Calculated properties

Formula; Symmetry; Case; Method; Remark; Result; measured
PbBr2; Pnma, no. 62; 2D slab, 1L; LDA; -; electron affinity 4.62 eV; -
GeBiSbS4; R3m; sheet, 1 layer; rev-vdW-DF2; -; cleavage energy 0.31 J/m²; -
corundum-type Ti2O3; R-3c; -; GGA-PBEsol; -; formation energy -3.03 eV per atom; formation enthalpy = -1518 kJ/mol, or -3.147 eV/atom (298 K)
MoN; P63/mmc, no. 194; (11-20) facet, 5.7 Å thick film; GGA-PBEsol; -; density of states within about 0.2 eV of the Fermi level 0.578 states/eV per atom; -
Ga3Al2As5; Cm, no. 8; Hg on the Ga site (site 2 of 2), substituted fraction x = 1/9; GGA-PBE; -; "lattice constant a 7.064 Å; lattice constant b 20.46 Å; lattice constant c 4.081 Å; mean distance from the doped site to its 4 nearest neighbours 2.637 Å; change in volume per atom 1.273 %"; -
cubic TiC; -; (110) facet, 7.6 Å thick film; GGA-PBEsol; -; "mean distance to the nearest neighbour 2.099 Å; distance between the film's outermost nuclei 6.093 Å; shortest distance between two atoms 2.034 Å"; -
InBi; P4/nmm, no. 129; (001) facet, 9.8 Å thick film; GGA-PBEsol; -; surface energy 0.30 J/m²; -
beta-cristobalite SiO2; I-42d, no. 122; (110) facet, 8.8 Å thick film; RPBE+D3; doubtful: it includes the strain energy of another functional's geometry; surface energy 1.88 J/m²; SiO2 (phase not stated): mean surface energy = 0.3 J/m²